Simulation summary

| crystal | case | functional | remark | result |
|---|---|---|---|---|
| RuO(Me-amd)* → Ru(Me-amd)* + O* on Ru(10$\bar{1}$5) | Me-amd: N,N'-dimethylacetamidinate | RPBE//rev-vdW-DF2 | - | activation barrier from the adsorbed reactant 0.56 eV |
| CC(C)O(a) → CCO(a) + C(a) on the molybdenum (110) surface | - | non-spin-polarized r2SCAN+rVV10//rev-vdW-DF2 in VASP | the same calculation in rev-vdW-DF2 missed its lab check; these minima needn't be the lowest | forward barrier from the local minimum just before the transition state 0.299 eV; reverse barrier from the local minimum just after the transition state 1.213 eV |